HSE06 hybrid DFT predicts that TbFe3(BO3)4 (R32) has a high-frequency dielectric constant of 3.85, a refractive index (RI) of 1.96, a birefringence Δn of 0.080, a sub-gap reflectivity R of 0.105 and an electronic part of the polarisability (αel) of 23.2 Å³ per formula unit.
r2SCAN meta-GGA predicts that stannite SnCoCu2S4 has an rms displacement of Cu along c at 298 K of 0.121 Å, a square root of the mean-square displacement (MSD) of Cu along an axis normal to c at 298 K of 0.119 Å, an rms displacement of Co along c at 298 K of 0.095 Å, a square root of the mean-square displacement (MSD) of Co along an axis normal to c at 298 K of 0.096 Å, an rms displacement of Sn along c at 298 K of 0.092 Å and a square root of the mean-square displacement (MSD) of Sn along an axis normal to c at 298 K of 0.091 Å.